| compound | system | theory | remark | C_Q (e²qQ/h) of ¹⁷O [MHz] | asymmetry ηQ of the quadrupole coupling tensor |
|---|---|---|---|---|---|
| amorphous InGaZnO4 of low density (5.53 g/cm³) | O atom (bonded to 1 In and 2 Ga; to 2 In and 2 Ga without the defect; 3.96 Å from the defect) at interstitial H (charge -1; as H on metal; nearest metals Zn at 1.7 Å, Ga at 1.8 Å, Zn at 2.2 Å, Ga at 2.9 Å and Ga at 3.1 Å) | r²SCAN | such values missed their lab check; a learned potential made the glass; usually not the lowest form at this charge | 4.58 | 0.43 |